Computed values

Cd2BeS2Se in I4mm was studied in PBEsol+D3(BJ) (remark: doubtful: it includes the strain energy of another functional's geometry), where its formation energy per atom equals -0.43 eV per atom.

HfTi3Ge4 in Pmmm was studied in SCAN, where its calculated energy band gap equals 0.00 eV.

CuCo7 in Fm-3m was studied in PBEsol, where its formation energy per atom equals 0.08 eV per atom.

CuCo2Zr3 in P4/mmm was studied in MACE-MPA-0 (machine-learned potential), where its G_VRH equals 27.29 GPa, its Young's modulus (Voigt–Reuss–Hill average) equals 76.07 GPa, its elastic tensor component C11 equals 153.2 GPa, its elastic tensor component C12 equals 98.67 GPa, its elastic tensor component C13 equals 101.6 GPa and its elastic tensor component C33 equals 166.6 GPa.

La2N in P6_3mc was studied in PET-OMat-S (machine-learned potential), where its formation energy per atom equals -0.91 eV per atom.

GaCoO3 in P6_3/mmc was studied in MACE-MPA-0 (machine-learned potential) (remark: without LO-TO splitting), where its highest Γ-point phonon frequency equals 608 cm^-1.

Pb7S3SeTe3 in R3m was studied in LAK (remark: doubtful: it includes the strain energy of another functional's geometry), where its formation energy per atom equals -0.61 eV per atom.

Ti2PbBaO6 in Amm2 was studied in PBEsol, where its atomic volume equals 12.6 Å3/atom.

Within OFR2, tetragonal CuSrO2 (4 GPa) is found to have a D(E) averaged from about 0.2 eV below to about 0.2 eV above EF of 0.173 states/eV per atom and an average vF of 6.911 10⁵ m/s.

K2Ta4V2O13 in C2/m was studied in r2SCAN, where its maximum local spin moment equals 2.500 Bohr magnetons.

Ni5Al3 in P3m1 was studied in PBEsol+DMFT, where its calculated energy band gap equals 0.00 eV.

Within rev-vdW-DF2, Ga5Al3Te3Se5 in P3m1 (at 1 GPa) is found to have a calculated minimum direct band gap of 0.500 eV.

Within rMS-RPBEl, Ru3Ir2Co2 in R-3m is found to have a D(E) averaged from about 0.2 eV below to about 0.2 eV above EF of 1.111 states/eV per atom, a spin polarization P close to the Fermi level of -18.76 % and a maximum local spin moment of 1.778 Bohr magnetons.

RbLiPtF6 in P312 was studied in LDA (remark: doubtful), where its me* equals 5.95 m_e.

Within r2SCAN0, TaLaN2O in P2_1/c is found to have a calculated energy band gap of 3.21 eV. As measured, TaLaN2O (perovskite) has an optical gap of 2.0 eV (powder, 298 K, diffuse reflectance onset).

In7P5As2 in I-4m2 (+4.5% equibiaxial strain in (100), other strain components zero) was studied in r2SCAN, where its average nearest-neighbour interatomic distance equals 2.638 Å, its minimum first-shell coordination distance d_min of P equals 2.621 Å and its distance from P to its farthest first-shell neighbor equals 2.667 Å.